bare Cu(111) as against amorphous TiO2 with 4.1 × 10¹⁴ OH/cm², initial uptake of trichloro(cyclopentadienyl)hafnium with no inhibitor, partial pressure of the precursor: 10 Pa
functional: transition-state theory on r2SCAN+rVV10 (no better than guessing on published processes)
remark: this method missed its lab check on sticking probabilities; first steps on ideal surfaces, not a film's selectivity; one patch of a glass that a learned potential made; the limits are for a further step that takes 1 s or no time; this approach missed its lab check on selectivity
lower limit of log10 of the uptake rate on Cu(111) over that on TiO2 (150 °C): -2.9
lower limit of log10 of the uptake rate on Cu(111) over that on TiO2 (250 °C): -5.7
lower limit of log10 of the uptake rate on Cu(111) over that on TiO2 (350 °C): -7.6
upper limit of log10 of the uptake rate on Cu(111) over that on TiO2 (150 °C): 0.0
upper limit of log10 of the uptake rate on Cu(111) over that on TiO2 (250 °C): 0.0
upper limit of log10 of the uptake rate on Cu(111) over that on TiO2 (350 °C): 0.0